Computed values

[ωB97X-D3(BJ)] gaseous Ru(allyl)Br(CO)⁺, doublet, cation of: (allyl)bromo(carbonyl)ruthenium: net Hirshfeld spin population at the Br site = 0.17, Hirshfeld spin on the bound CO = 0.00